Within PBEsol, Si: silicon with 2 Si removed, in charge state −1, structure 42d49c is found to have an energy from the start of -1.29 eV.